Computed values

r2SCAN gives one H substituting for O in amorphous In-Ga-Zn oxide (In:Ga:Zn = 4:1:1) (charge: 0, H–Zn bond: 1.67 Å, H–In bond: 2.14 Å, nearest O to H: 2.39 Å) (remark: a learned potential made the glass) a Bader charge of H of -0.50 e.
transition-state theory on rev-vdW-DF2//r²SCAN+rVV10 predicts that the reaction Ru(tmm)(CO)3 → Ru(tmm)(CO)2* + CO* (Ru(tmm)(CO)3 = tricarbonyl(trimethylenemethane)ruthenium) at a full inhibitor layer of HCOOH (bound by HCOOH → CHO2* + ½ H2; 7.6 per nm²), less one molecule per cell, on clean (0001) surface of ruthenium (cell footprint 1.57 nm², gas pressure set to 10 Pa) (remark: not checked against measurements; from a constrained structure, not a true saddle; the inhibitors move aside, over an unknown barrier; the product can fall back, so it assumes a further step that takes 1 s; the top may be a constrained point on the way into the layer; with estimated vibrations) has a log10 of the net rate per site in s⁻¹, ignoring competing reactions (150 °C) of -11.8, a log10 of the net rate per site in s⁻¹, ignoring competing reactions (250 °C) of -12.3 and a log10 of the net rate per site in s⁻¹, ignoring competing reactions (350 °C) of -12.6.
a collision-limit estimate on ωB97M(2)//PBE0-D3(BJ) gives the gas-phase reaction Mo(iBu)F5 → MoF5 + iBu (remark: not checked against measurements) a log10 of an upper bound on the high-pressure rate constant in s⁻¹ (200 °C) of 8.3, a log10 of an upper bound on the high-pressure rate constant in s⁻¹ (300 °C) of 10.5 and a log10 of an upper bound on the high-pressure rate constant in s⁻¹ (400 °C) of 12.0.
r2SCAN predicts that an interstitial H atom near the interface of Al2O3 with GaN(0001) (0.6 Å into the amorphous Al2O3 from interface 1, the Ga face, (0001), of GaN against Al2O3, bonded to 1 O at charge +1, bonded to 1 Al at charge -1, Fermi level at the VBM of GaN, against H2 molecules) (remark: one site in one model; its depth differs with its charge; not checked against measurements) has a formation energy (charge +1) of -1.56 eV and a formation energy (charge -1) of 3.19 eV.
PBE0-D3(BJ)//ωB97X-D3(BJ) gives the gas-phase EI fragmentation pathway SiH2(AsH3) + e⁻ → [SiH2]⁺ + AsH3 + 2e⁻ (remark: not checked against measurements) a thermochemical threshold energy at 0 K of 9.91 eV.
ωB97M-V//ωB97X-D3(BJ) gives gaseous Pd(allyl)2 (name: bis(allyl)palladium) (remark: not checked against measurements) a vertical ionization energy of 7.70 eV and an adiabatic ionization energy of 7.35 eV.
scalar-relativistic LDA gives the Na–Al pair (neutral atoms, isolated) (state: lowest found, energy reference: free atoms) (remark: not checked against measurements) an interaction energy (0.8 Å apart) of 92.03 eV, an interaction energy (0.9 Å apart) of 56.12 eV, an interaction energy (1 Å apart) of 35.56 eV, an interaction energy (1.1 Å apart) of 23.51 eV, an interaction energy (1.2 Å apart) of 16.20 eV and an interaction energy (1.3 Å apart) of 11.58 eV.
r2SCAN gives ZrCuSi (space group Pnma) (r2SCAN structure, axes b < a < c) a product ρλ of resistivity and mean free path (constant mean free path, along a) of 13.9 ×10⁻¹⁶ Ω m², a product ρλ of resistivity and mean free path (constant mean free path, along b) of 24.0 ×10⁻¹⁶ Ω m², a product ρλ of resistivity and mean free path (constant mean free path, along c) of 24.5 ×10⁻¹⁶ Ω m² and a product ρλ of resistivity and mean free path (constant mean free path, from the conductivity's mean over directions) of 19.4 ×10⁻¹⁶ Ω m².